non-crystalline HfO2 with 6.7 surface OH groups per square nanometer, reaction O-H* + HfCp(OMe)3 → O-Hf(C5H5)(OMe)2* + MeOH (HfCp(OMe)3 = (cyclopentadienyl)trimethoxohafnium) at a full inhibitor layer of butanethiol (bound by BuSH + OH* → C4H9S* + H2O; 3.3 per nm²), surface cell area 1.19 nm², p = 10 Pa | transition-state theory on ωB97M-V//r2SCAN+rVV10 (remark: not checked against measurements; a surface atom is drawn up, over an unknown barrier; an unconfirmed saddle; one patch of a glass that a learned potential made; with estimated vibrations) | log10 of the net rate per site in s⁻¹, ignoring competing reactions (150 °C): -11.8 | log10 of the net rate per site in s⁻¹, ignoring competing reactions (250 °C): -10.6 | log10 of the net rate per site in s⁻¹, ignoring competing reactions (350 °C): -10.0